DFT results

With r²SCAN+rVV10, we obtain for the (101) facet of KSn₂Cl₅ (I4/mcm) (top layer a half layer of Cl, then Cl and Sn) a tensile surface stress averaged over directions of 0.1 N/m.
With r2SCAN, we obtain for the (100) facet of ordered Sn₀.₁₂₅Ge₀.₈₇₅ (P-43m) (top layer a half layer of Ge, then 2 Ge and SnGe) a tensile surface stress averaged over directions of 1.1 N/m.
Calculations on the (130) facet of Sc₂TaRu₃ (Cmmm) (top layer a half layer of Ru, then Sc₂Ta) with r2SCAN yield a tensile surface stress averaged over directions of 0.7 N/m.
With r²SCAN+rVV10, we obtain for the (10-10) facet of Tb₅Sb₃ (P6₃/mcm) (top layer Sb, then Tb) a tensile surface stress averaged over directions of 1.4 N/m.
Calculations on the (001) facet of Y₂O₂(O₂) (C2/m) (top layer O, then Y) with r2SCAN yield a tensile surface stress averaged over directions of 3.9 N/m.
Calculations on the (010) facet of Y₃SbTe₂ (Immm) (top layer Y₃SbTe₂, then Y₃SbTe₂) with r²SCAN+rVV10 yield a tensile surface stress averaged over directions of 1.7 N/m.
Calculations on the (0001) facet of C40 vanadium disilicide (top layer VSi₂, then VSi₂) with r2SCAN yield a tensile surface stress averaged over directions of 3.4 N/m.
Calculations on the (10-11) surface of Ba6Ga5O (R-3c) (ending in half a plane of O over Ga) with r2SCAN yield a tensile surface stress averaged over directions of 0.1 N/m.
With r2SCAN, we obtain for the (103) surface of CaRh2Ge2 (I4/mmm) (ending in Rh over Ge) a tensile surface stress averaged over directions of -0.2 N/m.
With r2SCAN, we obtain for the (101) facet of CaPtSn (Pnma) (top layer Ca, then Pt, Ca and Sn) a tensile surface stress averaged over directions of 0.7 N/m.
Calculations on the (001) facet of Sc₃Sb₂Se (Immm) (top layer a half layer of ScSe, then Sc) with r2SCAN yield a tensile surface stress averaged over directions of 0.4 N/m.
Calculations on the (101) facet of K₂NiO₂ (I4/mmm) (top layer K, then O) with r²SCAN+U yield a tensile surface stress averaged over directions of 0.0 N/m.
Calculations on the (001) facet of La₂Sc₂Sn₂O (I4/mmm) (top layer La, then Sn) with r2SCAN yield a tensile surface stress averaged over directions of 0.0 N/m.
With r²SCAN+rVV10, we obtain for the (10-10) facet of NiAs-type manganese(II) telluride (top layer Te, then 2 Mn) a tensile surface stress averaged over directions of 0.9 N/m.
With r2SCAN, we obtain for the (015) surface of Fe3Ni2 (Immm) (ending in Fe3Ni2 over Fe3Ni2) a tensile surface stress averaged over directions of 2.1 N/m.
With r2SCAN, we obtain for the (10-10) facet of C40 titanium disilicide (P6₂22) (top layer a half layer of Ti, then 2 Si) a tensile surface stress averaged over directions of 0.4 N/m.
Calculations on the (101) facet of SrPd₂As₂ (I4/mmm) (top layer As, then Pd) with r2SCAN yield a tensile surface stress averaged over directions of 0.6 N/m.
Calculations on the (100) facet of CaBe₁₃ (Fm-3c) (top layer a half layer of Ca, then 2 Be) with r2SCAN yield a tensile surface stress averaged over directions of 1.0 N/m.
With r2SCAN, we obtain for the (010) surface of Y2PdSi2 (C2/m) (ending in Y2PdSi2 over Y2PdSi2) a tensile surface stress averaged over directions of 1.1 N/m.
Calculations on the (001) facet of BaSr₂FeO₅ (Immm) (top layer Sr, then O) with r2SCAN yield a tensile surface stress averaged over directions of 0.2 N/m.
With r2SCAN, we obtain for the (111) facet of Ba₂CaMoO₆ (Fm-3m) (top layer a half layer of Ca, then Ba) a tensile surface stress averaged over directions of 0.8 N/m.
Calculations on the (110) facet of A15 Mo₃Ir (top layer a half layer of Mo, then Mo and Ir) with r2SCAN yield a tensile surface stress averaged over directions of 1.2 N/m.
With r²SCAN+rVV10, we obtain for the (001) facet of AgIn₃As₂Se₂ (P-4m2) (top layer a half layer of Ag, then Se) a tensile surface stress averaged over directions of 0.2 N/m.
With r2SCAN, we obtain for the (10-10) facet of Nb₅N₆ (P6₃/mcm) (top layer a half layer of NbN₂, then Nb₂N₂) a tensile surface stress averaged over directions of -0.4 N/m.